Calculated properties

Q: What does r2SCAN+rVV10 give for an antiparallel MgCl₂/PtSe₂ heterobilayer with AbC BaC stacking (MgCl₂ on top) (stacking sequence read from the bottom up, capital letters denote anions, lattice-matched by strain) (remark: not checked against measurements)?
A: The E_tot − E_tot(AbC AcB stacking) is -2.62 meV per unit cell, the interlayer separation measured between the facing planes of atoms is 3.212 angstrom, the dipole potential step (upper vacuum relative to lower vacuum) is 149.0 mV, the interlayer shear mode frequency in the rigid-layer approximation is 17.4 1/cm, the layer-breathing mode (LBM) frequency for rigid layers is 34.4 1/cm and the transferred electron density Δn (bottom layer → top layer) is -3.65 ×10¹² cm⁻².

Q: What does DFT (r2SCAN) give for cleavage along the (110) plane of tetragonal Pt₂Si (diplatinum silicide) (space group I4/mmm, tetragonal) (split across an interplanar gap of 1.39 Å, exposing platinum on one face and silicon on the opposite face) (remark: not checked against measurements)?
A: The work of cleavage into two relaxed (1×1) surfaces is 4.14 J/m2, the ideal work of separation W_sep to create two unrelaxed surfaces is 4.36 J/m2, the theoretical cohesive strength for rigid-block separation is 31.4 GPa, the opening displacement at peak traction is 0.38 angstrom and the unrelaxed cleavage energy per broken bond is 0.75 eV.

Q: What does B3LYP-D4/C-PCM give for the third transition state in the aqueous cleavage of the In-O bond of In(OH)2(H2O)-OSi(OH)3 (a cluster model of a silicate of In) by F⁻ (3 further explicit waters, etchant at 1 mol/L, a path on which the metal first binds the new group; at this point: In-O breaks)?
A: The In–O(leaving group) distance is 2.657 angstrom.

Q: What does PBEsol (partly with r2SCAN force constants) + T-matrix and Boltzmann transport give for interstitial Li in ZnInGaO4 (space group R3m) (ordered model, charge +1, no free-carrier scattering, 1e20 defects/cm³) (remark: the same calculation in r2SCAN missed its lab check on dopants that give free carriers; the defect's scattering is probably a little low; the real, disordered material conducts heat much less well)?
A: The lattice contribution to the thermal conductivity in the c direction at 300 K is 15.5 W/m-K.

Task: estimate the DD-r2SCAN + one-dimensional multiphonon theory with HSE06 coupling result for Ca on Al's site next to a vacancy of N in wurtzite AlN (space group P63mc) (net spin 1 μB at charge -1 and 0 μB at charge -2) (remark: a lower electronic state was found; depends on where the coupling is taken; such values missed their lab check badly, and real capture can be far faster).
Answer: direct multiphonon electron capture cross-section at 300 K, charge state -1 8.7e-19 cm²

Q: What does PBEsol on HSE06 geometries give for Hf on Al's site next to a vacancy of O in alpha-Al2O3 (space group R-3c) (charge -1, spin 1, about C1 symmetry, nucleus: O with 4 Al at 1.85 to 2.08 Å, 3.24 Å from the atom with the most spin) (remark: the ground state is unsure)?
A: The ¹⁷O isotropic hyperfine coupling constant is -19.5 MHz, the ¹⁷O anisotropic hfi parameter (A∥ − a)/2 is -2.89 MHz, the ¹⁷O NQCC is 2.11 MHz and the atomic spin population (Voronoi partitioning) is 0.058 electrons.

Q: What does r2SCAN with a full core hole give for an O atom (neighbours Ga at 1.83 Å (which has 4 O), Ga at 1.99 Å (5 O), Zn at 2.09 Å (4 O); 3.23 Å from the defect) at an O vacancy (charge 0; the missing O was bonded to 2 Ga and 1 Zn; nearest metals Zn at 1.3 Å, Ga at 1.5 Å, Ga at 2.9 Å, Ga at 3.2 Å and Ga at 3.3 Å) in amorphous mixed oxide of indium, gallium and zinc in the atomic proportions 1:4:1 (convolved with a 1 eV broadening function, energies calibrated on the observed peak of ZnO) (remark: such values missed their lab check; a learned potential made the glass)?
A: The E_onset (O K-edge, σ = 0.25 Mb) is 531.77 eV, the centroid energy of the O K-edge absorption spectrum between 528 and 548 eV is 538.50 eV, the O K-edge XANES peak energy (peak 1 of 3) is 534.0 eV, the O K-edge absorption peak energy (2nd of 3 peaks) is 539.1 eV and the photon energy at the 3rd of 3 O K-edge absorption maxima is 544.2 eV.

Q: What does rev-vdW-DF2//r2SCAN+rVV10 give for the etch step (*O)SiF3 + HF(g) + NH3(g) → *OH + NH3(g) + SiF4(g) (HF breaking the last Si-O back bond, with NH3 as the proton's relay; once the site has reacted with 1 HF) on OH-covered SiO₂ (0001) surface (α-quartz model) with 9.7 silanediol-type hydroxyls per nm², counted as OH (1.44 nm^2 surface supercell) (remark: r2SCAN+rVV10 missed its lab check on barriers; a barrierless path may exist; a lower path may exist)?
A: The ETS − E_intermediate is 1.35 eV, the transition state energy with respect to the separated reactants is -0.33 eV, the reverse activation barrier relative to the adsorbed products is 1.02 eV and the overall barrier height with desorption, max(Ej − Ei) for state j after state i is 1.35 eV.

Task: estimate the hybrid DFT (HSE06) result for an O atom (bonded to 2 Ge at 1.72 to 1.79 Å with an angle of 136°; 4.2 Å from the defect's centre; 1.5 Å into the amorphous GeO2 from the interface) at interstitial H (charge -1; 3.9 Å into the amorphous GeO2 from the interface) in a stack of GeO₂-covered Ge(001) (remark: one small model of the interface; a bond of the stack has broken).
Answer: ground-state IAO charge of O -0.84 e

Q: What does HISS give for a vacancy of Hf next to a vacancy of O in monoclinic HfO2 (space group P21/c) (on the O site with 3 Hf neighbours at a mean 2.08 Å, net spin 0 μB at charge 0 and 1 μB at charge -1, in a metastable form at charge 0) (remark: a lower electronic state was found; one charge is never the lowest (negative U); such values missed their lab check)?
A: The structural relaxation energy of the q = 0 state from the atomic positions of the q = -1 state is 3.71 eV and the structural relaxation energy of the q = -1 state from the atomic positions of the q = 0 state is 4.34 eV.

Task: estimate the r2SCAN on HSE06 geometries result for the Sr-Sc pair (Sr_{Hf}–Sc_{Hf}) in HfZrO₄ (HZO) (space group Pc, monoclinic) (polar orthorhombic phase, Hf and Zr in alternate (001) planes, charge 0, spin 1/2, about C1 symmetry, nucleus: Zr with 7 O at 2.02 to 2.32 Å, 2.12 Å from the atom with the most spin) (remark: a lower, rearranged state exists; the isotropic part is numerically unsure by about 3 MHz; the isotropic part lacks core polarization; in a test radical the isotropic part was over 25% off the all-electron value).
Answer: ⁹¹Zr Fermi contact term A_iso 12.3 MHz

Task: estimate the rev-vdW-DF2 result for the band of the skeletal bend at CH bonded to two C and N (mixed with the rock of CH3 bonded to C; the 2nd highest in wavenumber of 3 such; one mode per cell) at the reacting site after the step SiH3(NiPr2) → SiH3* + NiPr2* on clean Ru(0001) surface (supercell cross-section 1.0 nm²) (remark: not checked against measurements; the product may have lower forms).
Answer: per-cell infrared absorption intensity for light polarized normal to the surface 0.0 km/mol

Task: estimate the harmonic transition-state theory on RPBE//rev-vdW-DF2 result for the reaction TaCp2* → Ta(cyclo[CCHCHCHCH])(Cp)* + H* on N-terminated ε-TaN(10-11) (remark: the barrier may be too low, as DFT didn't follow the whole path; the barrier may be far too high, as the path may not begin at the reactant's lowest pose).
Answer: log10 kf(200 °C) in s⁻¹ 8.8, log10 kf(300 °C) in s⁻¹ 9.7 and log10 kf(400 °C) in s⁻¹ 10.4

Task: estimate the r2SCAN+rVV10 result for a free-standing (110) film of 8 cation layers cut from polar orthorhombic (Pca21) ZrO2 (polar axis c, with 1 × (3 O replaced by 2 N) on each face per 37 Å² cell) (remark: not checked against measurements; the k-mesh can miss a band edge).
Answer: electron affinity averaged over both surfaces 1.34 eV and calculated E_gap (counting any surface states) 3.87 eV

Task: estimate the RPBE//r2SCAN+rVV10 result for the removal of one surface atom as Ta(g) on O-adsorbed Ta(110) (θ = 1.1 O/nm², initially adsorbate-free surface) (0.92 nm^2 surface supercell) (remark: not checked against measurements; an upper bound).
Answer: lowest removal energy found among the sites, with any ligands supplied by the surface 8.35 eV

Q: What does harmonic transition-state theory on optB88-vdW//rev-vdW-DF2 give for C5H6(a) → C5H5(a) + H(a) on Ti₅Si₃(0001) (Si/Ti-terminated) (remark: the same calculation in rev-vdW-DF2 missed its lab check on barriers; the program warned about an electronic state)?
A: The log10 kf(200 °C) in s⁻¹ is 8.4, the log10 kf(300 °C) in s⁻¹ is 9.3, the log10 kf(400 °C) in s⁻¹ is 9.8, the log10 of the site-normalized backward rate constant in s⁻¹ at unit coverages, 300 °C is -3.9 and the log10 of the reactive sticking coefficient at 300 °C is 0.0.

Q: What does RPBE on rescaled PBEsol geometries give for a (5 9 7)-oriented surface of NiSi₂ (nickel disilicide) (fluorite structure, unreconstructed, vicinal to (111), terraces ending in a complete Si-Ni-Si layer, lowest-energy step termination in PBEsol at midway chemical potentials, least-coordinated atom Si with 5 neighbours, stoichiometric) (remark: not checked against measurements)?
A: The surface energy per unit area is 1.02 J/m2.

Task: estimate the r2SCAN with HSE06 band edges result for Mn in an interstitial position (Mnᵢ) in monoclinic Al₇ScN₈ (space group Cm, monoclinic) (ordered alloy, under the most favorable growth conditions for the defect, Δμ_Mn = 0 eV relative to the elemental phase) (remark: a lower state may be missing; not converged with the cell's size; the host itself is unstable; the chemical potentials are unsure; not checked against measurements).
Answer: charge-state -2 formation energy (EF at the VB maximum) 16.24 eV

Q: What does r2SCAN with a full core hole give for an O atom (neighbours Ga at 1.81 Å (which has 4 O), Zn at 1.91 Å (4 O), Zn at 2.01 Å (4 O)) in amorphous ternary oxide containing gallium and zinc in a mole ratio of 1 to 5 (quenched sample no. 2, free of defects, convolved with a 1 eV broadening function, energies calibrated on the observed peak of ZnO) (remark: not checked against measurements; a learned potential made the glass)?
A: The O K-edge absorption cross section at the 1st of 2 peaks is 1.20 Mb and the σ_abs at O K-edge peak 2 of 2 is 0.38 Mb.

Task: estimate the DFT (r2SCAN) result for interstitial H at the coincidence interface of B20 CoSi(001) with Ti-terminated TiN(111) (areal solute density 1/1.15 nm⁻², commensurate 6:15 surface cells, θ = 0°, ε(TiN) = 1.5%, -2.4%) (remark: this method missed its lab check; an idealized interface, with no sites tried inside the TiN; r2SCAN probably overstates its magnetism; the host has moments that may be an artifact; the interface was relaxed in a higher electronic state; the conductor would break within itself first).
Answer: Rice-Wang strengthening energy per solute atom (positive = strengthening, negative = embrittling), solute remaining on the CoSi surface -0.10 eV and W_sep(segregated) − W_sep(clean) per unit area, solute on the CoSi fracture surface -0.01 J/m2

Task: estimate the r2SCAN+rVV10 result for a supported Ta cluster (6 atoms) on clean TiO₂(110) in the rutile structure (lowest in energy among the flat-lying isomers) (remark: depends on the slab's thickness).
Answer: smallest Ta-Ta separation within the cluster 2.52 angstrom, shortest interatomic distance to O in the surface 2.00 angstrom, cluster charge by Bader (QTAIM) partitioning 4.80 e, sum of the Hirshfeld spin moments of the cluster atoms 2.9 Bohr magnetons and metal–support adhesion energy of the whole cluster, with the free cluster held in its adsorbed shape (positive if bound) 18.03 eV

Q: What does optB86b-vdW give for a 6-layer stack of WS2 in AbA BcB CaC AbA CaC BcB stacking (sites lettered from the bottom, anions in capitals) (remark: not checked against measurements)?
A: The site-averaged electrostatic potential difference φ_2 − φ_1 (layers indexed bottom to top) is -49.6 mV, the site-averaged electrostatic potential difference φ_3 − φ_2 (layers indexed bottom to top) is -57.6 mV, the site-averaged electrostatic potential difference φ_4 − φ_3 (layers indexed bottom to top) is -56.8 mV, the site-averaged electrostatic potential difference φ_5 − φ_4 (layers indexed bottom to top) is 56.7 mV and the site-averaged electrostatic potential difference φ_6 − φ_5 (layers indexed bottom to top) is 49.6 mV.

Task: estimate the r2SCAN-D4/SMD//B3LYP-D4 result for the aqueous oxidation of the Si-P bond of Si(OH)3-PH2 (a cluster model of phosphorus-doped silicon) by H2O2 (3 more waters included explicitly, 1 mol dm⁻³ etchant, oxidation proceeds stepwise) (remark: this method missed its lab check; a lower path may exist).
Answer: ΔG‡ at 25 °C (maximum rise in G from the reactants or any prior minimum) 68.3 kJ mol⁻¹ and log10(k_Eyring/s⁻¹) per bond at 25 °C with 1 mol/L etchant 0.8

Task: estimate the DFT (r2SCAN) result for an O atom (bonded to 4 In; 3.11 Å from the defect) at interstitial H (charge +1; as a hydroxyl; nearest metals In at 2.6 Å, In at 2.7 Å, In at 2.7 Å, Ga at 2.8 Å and In at 3.0 Å) in amorphous In-Ga-Zn oxide (In:Ga:Zn = 3:2:1) (remark: such values missed their lab check; a learned potential made the glass).
Answer: C_Q(¹⁷O) -2.32 MHz and electric-field-gradient (EFG) asymmetry η 0.18

Task: estimate the harmonic transition-state theory on rev-vdW-DF2 result for the reaction Rh(EtCp)(chd)* + O* → Rh(chd)* + cyclo[C(CH2CH3)(O)CHCHCHCH]* on Rh(211) (chd: 1,3-cyclohexadiene) (remark: this method missed its lab check on barriers; an adsorbate's ring lies on the surface, and has nearly left its metal; a much lower path may exist; only an estimate, as no saddle converged).
Answer: log10 of the forward rate constant in s⁻¹ at 200 °C, per site at unit coverages -14.4, log10 of the forward rate constant in s⁻¹ at 300 °C, per site at unit coverages -9.5 and log10 of the forward rate constant in s⁻¹ at 400 °C, per site at unit coverages -6.0

Task: estimate the PBEsol on rescaled r2SCAN geometries result for an isolated 1.22 nm thick (100) slab of cubic AlPt (space group P2₁3, cubic) (10-atomic-layer slab, both sides Al/Pt-terminated and cleaved 0.92 Å above the next Al/Pt plane, top side covered by an ordered F overlayer (4.2 atoms nm⁻²), at 300 K, current parallel to the less conductive in-plane <100> axis) (remark: not checked against measurements).
Answer: ballistic conductance per unit width G/W 4.21 G₀/nm, ballistic conductance per unit area 0.268 ×10¹⁵ S/m², ratio of ballistic conductance per cross-sectional area to that of the bulk 1.29, CRTA conductivity divided by the bulk value at identical τ 1.05 and ballistic conductance normalized to the clean-film value in the same crystallographic direction 0.824

Q: What does transition-state theory on r2SCAN+rVV10 give for a Sn adatom on Mo(211) (remark: this method missed its lab check on barriers; the slab's magnetism may be an artefact)?
A: The rate constant k_hop(25 °C) per path, second easiest direction is 6.1e-17 s⁻¹, the rate constant k_hop(100 °C) per path, second easiest direction is 3.5e-11 s⁻¹, the rate constant k_hop(250 °C) per path, second easiest direction is 0.00013 s⁻¹ and the rate constant k_hop(400 °C) per path, second easiest direction is 0.56 s⁻¹.

Q: What does DFT (r2SCAN) give for an O atom (bonded to 4 Zn at 1.92 to 2.11 Å) in amorphous In-Zn oxide (In:Zn = 1:5) (defect-free, quenched sample 5) (remark: such values missed their lab check; a learned potential made the glass)?
A: The C_Q(¹⁷O) is -2.35 MHz and the electric-field-gradient (EFG) asymmetry η is 0.43.

Task: estimate the r2SCAN+rVV10 result for antipolar orthorhombic (Pbca) ZrO2 with Be on 3.12% of the cation sites and compensating vacancies on 1.56% of the O sites (clamped to the polar phase's (001) plane at -2% biaxial strain, in its own lowest orientation, one quasi-random Zr31BeO63 cell) (remark: not checked against measurements).
Answer: ΔE vs. polar Pca21 film -41.9 meV per formula unit

Q: What does harmonic transition-state theory on RPBE//rev-vdW-DF2 give for the RuH₂(PF₃)* fragmentation step giving RuH₂* + PF₃* on a RuAl(110) slab with an Al/Ru mixed termination (remark: a ligand is bound by another atom than usual; the saddle has no imaginary mode on a rigid slab)?
A: The log10 kf(200 °C) in s⁻¹ is 12.5, the log10 kf(300 °C) in s⁻¹ is 12.6 and the log10 kf(400 °C) in s⁻¹ is 12.7.

Task: estimate the LC-ωPBE-D3(BJ)/SMD//B3LYP-D4 result for the aqueous oxidation of the Ge-Ge bond of Ge(OGeH3)2(GeH3)-GeH3 (a cluster model of germanium under its native oxide) by H2O2 (3 more waters included explicitly, 1 mol dm⁻³ etchant, oxidation proceeds stepwise) (remark: this method missed its lab check; ωB97M-V's barriers for Ge and SiGe are far above those from measured etch rates).
Answer: ΔG‡ at 25 °C (maximum rise in G from the reactants or any prior minimum) 150.6 kJ mol⁻¹ and log10(k_Eyring/s⁻¹) per bond at 25 °C with 1 mol/L etchant -13.6

Q: What does a mean-field microkinetic model on optB88-vdW//rev-vdW-DF2 (worse than guessing on published processes) give for thermal ALD of Co on Co(0001) from Co(iPr-amd)2, then H2O (doses: 10 Pa for 2 s then 100 Pa for 10 s, with 5 s purges, iPr-amd: N,N'-diisopropylacetamidinate) (remark: this model missed its lab check; the precursor already loosens a ligand as it lands; the model has no sink for the precursor's carbon, so any that stays limits growth; saturation is unsure, as dense layers rebuild the surface; no growth of Co, with solid Co3O4 favoured; that may be false, as this functional puts deposition too far uphill)?
A: The net number of Co atoms deposited per unit area per cycle at 300 °C is 0.047 atoms/nm².